Computed values

| crystal | symmetry | system | theory | result |
|---|---|---|---|---|
| ordered Ti2CGe0.5Sn0.5(11-20) | P-6m2 | film 7.8 angstroms in thickness | vdW-DF | computed E_g 0.0 eV |
| tricopper silicide | Pmmn | Fe_Cu center (site 1 of 2), 1 of 24 replaced | DFT (PBEsol) | substitution energy E_sub 0.1 eV |
| Pd2Al | Pnma | (001) surface, 15.6 Å film | DFT-LDA | DOS near E_F (about ±0.2 eV) 0.421 states/eV per atom |
| Nb4AlC2As | P-6m2 | - | HISS | DOS near E_F (about ±0.4 eV) 0.292 states/eV per atom |
| VHf2TaC4 | R-3m | - | r²SCAN+SOC | DOS near E_F (about ±0.4 eV) 0.320 states/eV per atom |
| La3Pd2Sn4(010) | C2/m | film 4.7 angstroms in thickness | SOGGA | work function φ 3.1 eV |
| Ca2Pd(10-10) | P-62m | film 20.5 angstroms in thickness | PET-OMat-S (machine-learned potential) | surface energy 0.4 J/m2 |
| magnesium orthovanadate | Cmce | Ru_V center, 1 of 4 replaced | DFT (r2SCAN) | substitution energy E_sub 7.3 eV |